PBE0-D3(BJ) on r2SCAN+rVV10 geometries predicts that the reaction Al-O + HCl → Al-Cl + H-O of one molecule with one Al-O bond in Al$_{2}$SiO$_{5}$ in non-crystalline form (at one 1.81 Å bond picked as typical, with the attacked Al bonded to 4 O, and the leaving O to 1 Si and 2 Al at angles of 112° and 122° to the bond) (remark: barely checked against measurements; a learned potential made the glass; other bonds change too; probably about 0.2 eV too low, to judge by coupled cluster on molecules; the search is unsure in glasses with a metal) has a ΔE‡ (relative to the separated gas molecule and glass) of 1.95 eV.

CCSD(T)//ωB97X-D3(BJ) gives the gas-phase dissociative electron attachment e⁻ + SiPhF2 → SiF2 + Ph⁻ (remark: not checked against measurements) a reaction threshold energy from thermochemistry at 0 K of 1.06 eV.

GGA-PBEsol gives m-phase Hf$_{0.5}$Zr$_{0.5}$O$_{2}$ (P21/c) containing gallium at 6.25% and phosphorus at 6.25% of all cations (stress-free, one quasi-random Hf14Zr14Ga2P2O64 cell) (remark: not checked against measurements) an ε$_{∞}$ (mean) of 4.93.

rev-vdW-DF2 gives the surface step Al(CH$_{3}$)$_{3}$(ads) → Al(CH$_{3}$)$_{2}$(ads) + CH$_{3}$(ads) on Al/Ni-terminated NiAl(110) with a preadsorbed iPr-amd coverage of 1.2 nm⁻² (1.64 nm² cell, iPr-amd: N,N'-diisopropylacetamidinate) (remark: this method puts whole depositions too far uphill) a ΔE of reaction with adsorbates at infinite separation of -0.35 eV.

r2SCAN meta-GGA gives a Si vacancy near the interface of Si4O5N2 on Si(001) (3.4 Å into the Si from interface 1) (remark: one site in one model; one charge is only metastable; the defect moves or rebonds away from this site; a nearby site is lower; a lower state of another sort isn't counted; the same calculation in HSE06 missed its lab check) a thermodynamic transition level ε(-2/-3) relative to the Si valence band maximum of 1.14 eV.

GGA-PBEsol predicts that tetragonal (P42/nmc) Hf0.5Zr0.5O2 with Gd on 12.5% of the cation sites and compensating vacancies on 3.12% of the O sites (clamped to the polar phase's (001) plane at 0% biaxial strain, in its own lowest orientation, one quasi-random Hf14Zr14Gd4O62 cell) (remark: the same calculation in r2SCAN+rVV10 missed its lab check; the tetragonal cell is distorted, and is tetragonal only on average) has an energy relative to the polar orthorhombic Pca2_1 film of -6.2 meV per formula unit.

r2SCAN with half a core hole gives an O atom (neighbours In at 2.08 Å (which has 5 O), Ga at 2.11 Å (5 O), In at 2.14 Å (5 O), Zn at 2.14 Å (4 O); 2.79 Å from the defect) at an O vacancy (charge +2; the missing O was bonded to 1 In, 1 Ga and 1 Zn; nearest metals Zn at 2.3 Å, In at 2.4 Å, Ga at 2.6 Å, In at 3.0 Å and In at 3.2 Å) in amorphous oxide with a metal composition of In:Ga:Zn = 2:3:1 (1 eV broadening, energy scale calibrated to ZnO's measured peak) (remark: not checked against measurements; a learned potential made the glass; includes a lasting rearrangement of the glass) a peak absorption cross section at the oxygen K edge (1st peak out of 2) of 0.83 Mb and a X-ray absorption cross-section σ at the 2nd of 2 O K-edge peaks of 1.15 Mb.

harmonic transition-state theory on optB88-vdW//rev-vdW-DF2 predicts that the surface reaction SiH$_{3}$Cl* → SiH$_{2}$Cl* + H* on NiSi (111), Ni/Si-terminated, carrying 1.9 Cp per nm² beforehand (1.54 nm² cell) (remark: the same calculation in rev-vdW-DF2 missed its lab check on clean surfaces' barriers; an adsorbed state may be short-lived; the surface itself rearranges) has a log10 k$_{fwd}$ (s⁻¹) at 200 °C of 9.9, a log10 k$_{fwd}$ (s⁻¹) at 300 °C of 10.3 and a log10 k$_{fwd}$ (s⁻¹) at 400 °C of 10.6.

r2SCAN meta-GGA gives diffusion of interstitial sulfur in Ta$_{2}$N (P$\bar{3}$1m) (at rest S takes a site of N and pushes that atom out) (remark: not checked against measurements; the lowest interstitial has a host atom off its site, which may take a high barrier to reach; in the undisturbed crystal it would dissolve less, bind to vacancies more strongly and perhaps move faster; reaching this path from the most stable site may cost more) a migration barrier for 3D diffusion without ZPE correction of 3.11 eV and a 3D migration energy barrier E$_{m}$ with zero-point correction of 3.09 eV.

GGA-PBEsol predicts that anion-doped polar o-HfO$_{2}$ with 3.12% of the anion sites occupied by N and 1.56% of the O sites vacant as charge compensation ((001) film at 0% biaxial strain, Hf32O61N2 cell, single domain, axis 1 the long one and 3 along the polarization as counted from fluorite) (remark: not checked against measurements) has an e$_{33}$ of -1.05 C/m², an e$_{31}$ of -1.31 C/m², an e$_{32}$ of -1.24 C/m², an e$_{15}$ of -0.17 C/m² and an e$_{24}$ of 0.65 C/m².

HSE06 hybrid DFT predicts that interstitial oxygen in hexagonal La$_{2}$O$_{3}$ (P$\bar{3}$m1) (net spin 1 μB at charge -1 and 0 μB at charge -2) (remark: one charge is never the lowest (negative U); the carrier changes its orbital on the way; the host also self-traps holes; such barriers missed their lab check, and real ones can be far lower) has a Marcus barrier for hole capture in charge state -2 of 0.02 eV.

GGA-PBEsol gives Co (P6$_{3}$/mmc) (in tension along [2-1-10], other stresses relaxed) a spacing of the Co-Co neighbours stretched most by the load at 0% strain in tension of 2.457 angstrom, a spacing of the Co-Co neighbours stretched most by the load at 1% strain in tension of 2.482 angstrom, a spacing of the Co-Co neighbours stretched most by the load at 2.5% strain in tension of 2.519 angstrom, a spacing of the Co-Co neighbours stretched most by the load at 5% strain in tension of 2.580 angstrom, a spacing of the Co-Co neighbours stretched most by the load at 6.2% strain in tension of 2.611 angstrom and a spacing of the Co-Co neighbours stretched most by the load at 7.5% strain in tension of 2.642 angstrom.

RPBE gives an isolated Hf atom adsorbed at the B-type ledge of Pd(111) (triangular microfacet geometry) (remark: the same calculation in r2SCAN+rVV10 missed its lab check on metal adatoms; the adatom is metastable, as it's lower once it enters or rearranges the surface; the slab's magnetism may be an artefact) an adsorption energy of the adatom attached to the step from the lower terrace, free-atom reference (negative = bound) of -7.935 eV.

RPBE gives AuSn (P63/mmc) (NiAs-type structure, in shear on (0001) along [2-1-10], other stresses relaxed) (remark: past the first instability in r2SCAN) a shear force per unit deformed area at 17.5% shear strain of 2.77 GPa, a shear force per unit deformed area at 21% shear strain of 2.98 GPa, a shear force per unit deformed area at 22.8% shear strain of 2.96 GPa and a shear force per unit deformed area at 24.5% shear strain of 2.80 GPa.

r2SCAN+rVV10 predicts that the band of the skeletal bend at N bonded to two C and Hf (mixed with the skeletal bend at Hf bonded to three N and two O; bend of OH bonded to Hf and Si; the 3rd highest in wavenumber of 3 such; one mode per cell) at the reacting site after the step O-H* + Hf(NEt2)4 → O-Hf(NEt2)3* + HNEt2 on α-cristobalite SiO2(101) with 4.9 single silanols per nm² (1.6 nm² cell) (remark: the product may have lower forms) has a weight of the assigned motion in the band of 37 %.

r2SCAN-D4//ωB97X-D3(BJ) gives the gas-phase protolysis SiH3N(CH3)2 + (CH3)2NNH2 → SiH2(N(CH3)2)(NHN(CH3)2) + H2 a ΔH$_{r}$(T = 298 K) of -64.6 kJ/mol.